Calculated properties

| Compound | Symmetry | Case | Functional | Remark | Result | experiment |
|---|---|---|---|---|---|---|
| TiC2O6 | P21/c | - | hybrid DFT (HSE06) | - | lattice parameter a 4.746 Å; unit-cell parameter b 7.955 Å; conventional unit cell angle β 121.1 deg | - |
| kesterite Cu₂ZnGeTe₄ | - | vanadium on the germanium site, 1 out of 4 | DFT (PBEsol) | - | total magnetic moment per cell 1.086 μ_B; maximum local spin moment 1.486 μ_B | - |
| intermetallic Ni₂Cu₃ | C2/m | - | SevenNet-0 (machine-learned potential) | - | V/N 11 Å^3/atom | - |
| Mg4Sc5Au | P4/mmm | Al substituting for Mg (8-fold site), 1 in 16 | hybrid DFT (HSE06) | doubtful: it includes the strain energy of another functional's geometry | substitution energy -1.1 eV | - |
| TaNbW₂Co₆Ni₆ | Imm2 | - | hybrid DFT (HSE06) | - | theoretical band-gap energy 0.0 eV | - |
| (001)-oriented Sr₂SiF₈ surface | C2/m | t_film = 8.7 Å | DFT (PBEsol) | - | surface energy 0.5 J/m^2 | - |
| yttrium scandium indium nitride YSc₃In₂N₆ | P3̄m1 | neutral Vac_In defect, 36-atom simulation cell, with respect to the elemental phases | hybrid DFT (HSE06) | doubtful: it includes the strain energy of another functional's geometry | E_f 6.5 eV | - |
| Cd₃S₂Se | P6₃mc | - | hybrid DFT (HSE06) | - | theoretical direct gap E_g,dir 1.792 eV | - |
| potassium tantalate | Pm3̄m | - | GW (G₀W₀@HSE06) | - | theoretical widest band gap in the vicinity of the Fermi level 3.308 eV; theoretical ε(lowest unoccupied) − ε(highest occupied) 3.308 eV | band gap 3.4 eV |
| magnesium cadmium selenide MgCd₂Se₃ | Imm2 | (010) surface plane, t_film = 12.8 Å | hybrid DFT (HSE06) | - | theoretical direct gap E_g,dir 2.522 eV | - |
| (110)-oriented intermetallic La₂PdGa surface | P4/mmm | t_film = 5.1 Å | DFT (r2SCAN) | - | N(E) within ~0.2 eV of E_F 0.995 states/eV per atom | - |
| TiSiNbGe3 | C2 | (100) surface, 6.4 Å film | hybrid DFT (HSE06) | doubtful: it includes the strain energy of another functional's geometry | surface energy 1.8 J/m^2 | - |